| formula | space group | functional | magnetic moment per atom [μB per atom] |
|---|---|---|---|
| tetragonal Mn5FeCo2As2 | P42/mmc | DFT-r2SCAN | 0.0 |